DFT results

Formula  Symmetry  Case  expt.  Functional  Remark  Result
MnPSe4  C2/m  -  -  r²SCAN+rVV10  -  total magnetic moment per atom 0.4 μ_B/atom
hP12-WB2  -  -  -  r²SCAN+D3(BJ)-ATM  -  average DOS within approximately ±0.4 eV of the Fermi level 0.251 states/eV per atom
Cs2NaTiF6  Fm-3m, #225  -  -  SevenNet-l3i5 (machine-learned potential)  -  lowest zone-centre optic mode frequency (negative when imaginary) -36.01 cm-1
Pt3Ni  -  (100)-oriented film, around 8 angstroms thick, outermost nickel swapped out for vanadium  -  GGA-PBEsol  -  electron work function 5.4 eV
ScGe3  Cmcm, #63  -  -  r²SCAN  -  formation energy per atom -0.4 eV per atom
FeRhPdZn (1 1 0) surface  F-43m, #216  slab thickness = 8.4 Å  -  MACE-MPA-0 (machine-learned potential)  -  surface energy 1.5 J m-2
Ti3Si2  P4/mbm, #127  Mn_{Ti} (4-fold site), substituted fraction x = 1/18  -  r²SCAN  -  average DOS within approximately ±0.4 eV of the Fermi level 0.711 states/eV per atom; spin polarization near EF 2.33 %; total magnetic moment per cell 2.124 Bohr magnetons; largest atomic spin magnetic moment 3.597 Bohr magnetons
Cd4SnS3Te2  Cm, #8  V_{Cd}^{0} (site 2 of 4), 30-atom simulation cell  -  DFT-LDA  -  average DOS within approximately ±0.4 eV of the Fermi level 0.228 states/eV per atom
Ni2Si (10-10) surface  P-62m, #189  slab thickness = 11.1 Å  Ni2Si (Pnma): work function 4.94 eV  r²SCAN+rVV10  -  electron work function 5.1 eV
Sr2Pd6Sn  C2/m, #12  -  -  r²SCAN+rVV10  -  average DOS within approximately ±0.4 eV of the Fermi level 0.324 states/eV per atom
HfTa2TiO8  Cm, #8  V_{O}^{0} (site 7 of 8), 36-atom simulation cell  -  SG4  doubtful: the average over energy may be far from the value at the Fermi level itself, and can even change the other way  average DOS within approximately ±0.4 eV of the Fermi level 0.307 states/eV per atom
Ti2ZnO  Cmcm  -  -  HSE12s  -  average DOS within approximately ±0.2 eV of the Fermi level 0.517 states/eV per atom
In3Sn  I4/mmm  (100) surface, 9.4 Å film  -  HSE  -  calculated energy band gap 0.0 eV
Zr2GaC  P63/mmc, #194  -  -  GGA-PBEsol  -  bulk modulus K 138 GPa
Co3Pd2  P3m1, #156  -  -  EAM (force field)  -  modulus of rigidity (Hill average) 56.98 GPa; Young's modulus E in the Hill approximation 154.6 GPa; elastic constant C11 269.5 GPa; elastic constant C12 160.4 GPa; elastic constant C13 121.7 GPa; elastic constant C33 269.7 GPa
KAu3Sn3 (1 0 0) surface  Pmmn, #59  slab thickness = 11.6 Å  -  HSE12s  -  calculated energy band gap 0.0 eV